According to DFT-r2SCAN, a (0001) film of elemental iron (t ≈ 8 Å, outermost Fe atoms replaced with In) has a net magnetic moment of 1.28 μB per atom.
At the DFT-HSE06 level, a V_Y^{0} center (next to 2 P and 3 S) in Y8P3S4 in C2/m (simulation box of 30 atoms) shows a density of states within about 0.4 eV of the Fermi level of 0.288 states/eV per atom.
At the BEEF-vdW level, a P_Se center (site 2 of 2) in La8GeSe7 in I4/mmm (1/14 substitution) (remark: doubtful: it includes the strain energy of another functional's geometry) shows a substitution energy of 0.46 eV.
At the DFT-r2SCAN level, the (001) facet of Ni4Fe3 in Immm (thickness t = 8.7 Å) shows a mean distance to the nearest neighbour of 2.442 Å, a distance between the film's outermost nuclei of 7.443 Å and a shortest distance between two atoms of 2.423 Å.
At the DFT-r2SCAN level, a neutral As-on-Sb antisite in Hf4Sb2AsP in P-3m1 (32-atom cell) shows a mean outward shift of the defect site's first shell of neighbours of -0.110 Å and a largest shift of a host atom of 0.121 Å.
According to HSE12, Zn2Ta in P63/mmc (remark: doubtful: the average over energy may be far from the value at the Fermi level itself, and can even change the other way) has a density of states within about 0.4 eV of the Fermi level of 0.339 states/eV per atom.
At the r2SCAN+rVV10 level, a S_O center (next to 2 Cu) in CuLuO3 in Pnma (1/24 substitution) shows a theoretical widest gap near the Fermi level of 0.392 eV and a theoretical gap between filled and empty levels of 0.392 eV.
At the SevenNet-l3i5 (machine-learned potential) level, In substituting for Mg in MgSc2Au4Al in R-3m (1 in 4) shows a substitution energy of 0.42 eV.
At the optB88-vdW level, PbBaCl4 in P4/mmm shows an elastic Debye temperature of 168.6 K.
According to mBEEF, a V_F^{0} center in Zn2SrF6 in P-31m (simulation box of 27 atoms) has a net spin moment of the cell of 1 μB and a largest spin moment on one atom of 0.147 μB.
At the rev-vdW-DF2 level, a sheet of NbHf4S10 in C2/m (2L) shows a work function of 5.63 eV.
According to MACE-MPA-0 (machine-learned potential), a V_Hf^{0} center (site 2 of 2) in Co4ZrHf3 in R-3m (pure-element reservoirs, 32-atom supercell) has a formation energy of 2.04 eV.